Computed values

[DFT-HSE06] tetragonal CuGa4AlTe8 in P-42m: calculated direct gap E_g,dir = 0.821 eV